Simulation summary

SiOCH model surface of methylated a-SiO2 (2.8 Si-CH3/nm², 1.4 OH/nm²), reaction APTES → C9H22NO3Si* + H* (by N-H scission, opening one of the surface's Si-O bonds; APTES = (3-aminopropyl)triethoxysilane), 10 Pa gas pressure, 1.45 nm² cell by transition-state theory on HSE06-D3(BJ)//r²SCAN+rVV10 (remark: r2SCAN+rVV10 missed its lab check on sticking probabilities; one patch of a glass that a learned potential made; the product can fall back, so it assumes a further step that takes 1 s; the slab may have a lower form; with estimated vibrations) => common logarithm of the net per-site reaction rate in s⁻¹ at 150 °C, competition from other reactions ignored -7.4, common logarithm of the net per-site reaction rate in s⁻¹ at 250 °C, competition from other reactions ignored -9.3, common logarithm of the net per-site reaction rate in s⁻¹ at 350 °C, competition from other reactions ignored -10.8, common logarithm of the net per-site reaction rate in s⁻¹ at 450 °C, competition from other reactions ignored -11.9
clean copper (111) surface, reaction RuCp2 → Ru(C5H5)* + C5H5* (dissociative adsorption), periodic surface cell, 0.88 nm² by r²SCAN+rVV10 (remark: not checked against measurements) => energy of adsorption before reaction, with negative values for bound states -0.81 eV, energy of the product relative to the separated reactants -0.06 eV, best-site reaction energy, separated reactants to product (best of the sites found) -0.65 eV
Si(111) with a single hydrogen atom chemisorbed on each first-layer silicon atom, etch step (*Si)GeH3 + H2O(g) → *SiH + GeH3(OH)(g) (H2O breaking the last Ge-Si back bond), supercell cross-section 1.15 nm² by HSE06-D3(BJ)//r²SCAN+rVV10 (remark: r2SCAN+rVV10 missed its lab check on barriers) => intrinsic activation barrier (referenced to the adsorbed reactants) 1.81 eV, E(TS) − E(separated reactants) 1.69 eV, E_a,rev (from adsorbed products) 1.38 eV, overall energy barrier (largest increase from any state to a subsequent one, including desorption) 1.81 eV
the gas-phase dissociative ionization e⁻ + AlH2(NHMe) → AlH2 + NHMe⁺ (rearranged) + 2 e⁻ by r²SCAN-D4//ωB97X-D3(BJ) (remark: not checked against measurements) => thermochemical reaction threshold ΔE(0 K) 10.25 eV
the gas-phase ion-pair formation e⁻ + Ge(NH2)2 → Ge(NH2)⁺ + NH2⁻ + e⁻ by CCSD(T)//ωB97X-D3(BJ) (remark: not checked against measurements) => thermochemical reaction threshold ΔE(0 K) 9.73 eV
O-vacancy defect near the interface of an amorphous Al2O3 film on amorphous InGaZn4O7, 0.7 Å into the amorphous Al2O3 from interface 1, total charge +2, reaction: H in the O vacancy + H on a nearby anion → the vacancy + H2 by DFT-HSE06 (remark: one path at one site in one model; the H2 is bound to the site; the reactants have a lower arrangement; not checked against measurements) => forward reaction barrier 0.02 eV, reaction energy -0.56 eV
the gas-phase dissociative ionization e⁻ + AlH3(CO) → AlH3⁺ + CO + 2 e⁻ by CCSD(T)//ωB97X-D3(BJ) (remark: not checked against measurements) => thermochemical reaction threshold ΔE(0 K) 10.85 eV
a-InGaZnO4 (cooling rate 3 K/ps), O atom (bonded to 1 In, 2 Ga and 1 Zn; 3.60 Å from the defect) at interstitial H (charge -1; as H on metal; nearest metals Zn at 1.7 Å, In at 2.0 Å, Ga at 2.4 Å, Zn at 3.0 Å and Ga at 3.1 Å) by DFT-r2SCAN (remark: not checked against measurements; a learned potential made the glass; usually not the lowest form at this charge; without the cell's charged background, about 0.2 eV higher per unit of positive charge; with the core hole its sign may differ) => initial-state contribution to the O 1s binding energy shift from the average over O atoms in the defect-free film -0.05 eV, O 1s BE shift (initial state only, same atom, defective minus pristine) -0.07 eV